First-principles data

When ZnO, doped with 10^15 cm⁻³ Li, grown at 950 °C with anion share 0.85 and 10^0 bar of hydrogen, annealed at 950 °C is calculated with VASP (PBEsol with hybrid band edges) (remark: hydrogen from H2 or its compound with the anion, whichever gives it the lower chemical potential), the Fermi level at 300 K is 0.399 eV, the log10 of the solubility per cm³ is 20.68 and the supersaturation is -1.26 eV.